Calculated properties

With PBEsol, we obtain for the Cd$_{5}$S$_{3}$Te$_{2}$(100) surface (#44) (6.5 Å thick layer) an electron affinity χ of 4.0 eV.